According to r2SCAN, the (110) face of La₁₅GdO₂₄ (space group C2, #5) (O-terminated, with LaO beneath, from the bulk band edges) has a VBM depth below vacuum of 4.53 eV.

According to r2SCAN, the (110) surface of Bi3NbO7 (space group P-1) (ending in half a plane of Bi over 2 O, from the bulk band edges) has a VBM depth below vacuum of 4.67 eV.

At the r2SCAN level, the (101̄0) face of Ba₃Ta₆Si₄O₂₆ (space group P6̄2m, #189) (terminated by 2 O, with Ba beneath, from the bulk band edges) shows a VBM depth below vacuum of 7.70 eV.

According to r2SCAN, the (01-12) surface of delafossite CuRhO2 (space group R-3m) (ending in O over CuRh, from the bulk band edges) has a VBM depth below vacuum of 4.99 eV.

According to HSE06, the (100) face of CaGa₄O₇ (space group C2/c, #15) (terminated by half a layer of CaO, with 2 O beneath, from the bulk band edges) has a VBM depth below vacuum of 7.17 eV.

At the HSE06 level, the (101̄0) face of K₂Mg₂Si₂O₇ (space group P3̄1m, #162) (KMg-terminated, with 2 O beneath, from the bulk band edges) shows a VBM depth below vacuum of 5.30 eV.

At the HSE06 level, the (0001) surface of K3As (space group P63/mmc) (ending in K over KAs, from the bulk band edges) shows a VBM depth below vacuum of 2.38 eV.

At the r²SCAN+U level, the (011̄2) face of ZrTiF₆ (space group R3̄m, #166) (F-terminated, with ZrTiF₄ beneath, from the bulk band edges) shows a VBM depth below vacuum of 4.17 eV.

According to r2SCAN, the (110) face of Be₂SnGeP₄ (space group I4̄, #82) (P-terminated, with BeGe beneath, from the bulk band edges) has a VBM depth below vacuum of 5.57 eV.

At the HSE06 level, the (010) face of Ba₂Bi₂O₂Se₃ (space group C2/m, #12) (terminated by Se (out of Ba₂Bi₂O₂Se₃), with Ba₂Bi₂O₂Se₂ (out of Ba₂Bi₂O₂Se₃) and Ba₂Bi₂O₂Se₃ beneath, from the bulk band edges) shows a VBM depth below vacuum of 5.30 eV.

According to HSE06, the (101̄0) face of potassium phosphide (K₃P) (space group P6₃/mmc, #194) (terminated by half a layer of K, with K₂P beneath, from the bulk band edges) has a VBM depth below vacuum of 2.20 eV.

At the HSE06 level, the (101̄1) face of RhBO₃ (space group R3̄c, #167) (terminated by half a layer of BO, with O beneath, from the bulk band edges) shows a VBM depth below vacuum of 7.17 eV.